DFT results

formula, system, functional, remark, "Pt 4f7/2 binding energy (referenced to the Fermi level, calibrated to one measured line) [eV]", XPS chemical shift of Pt 4f7/2 from the substrate component [eV], initial-state component of the Pt 4f7/2 binding energy shift with respect to the substrate line [eV], ΔBE_final(Pt 4f7/2) vs. substrate peak [eV]
bare Pt(111) surface, "surface Pt atom (bonded to H and 9 Pt, and to Ge of the adsorbate; 0.1 Å above the adsorbate-free surface's top heavy atom; one of 3 alike) beside reacted GeH4 (split into GeH (on Pt) and 3 × H (on Pt)), surface coverage 0.94 nm⁻²", r2SCAN ΔSCF on r2SCAN+rVV10 geometries, "its lab check passed, but had no case like this; other products may be lower", 71.57, 0.51, 0.08, 0.43